monoclinic HZO (Pc), neutral Hf self-interstitial (Hf_{i}), 24-site supercell, all Δμ = 0 relative to the elemental phases by SevenNet-l3i5 (machine-learned potential) => defect formation enthalpy ΔH_f 4.52 eV